First-principles data

At the RPBE on rescaled PBEsol geometries level, the open step along [11-2] on the (111) surface of Ni (Fm-3m) (unreconstructed, one layer high, from the vicinal (354) surface with terraces 9.8 Å wide) (remark: the same calculation in r2SCAN+rVV10 missed its lab check) shows a ledge formation energy per edge repeat unit of 689 meV and a step energy per unit length of 158.2 meV/Å.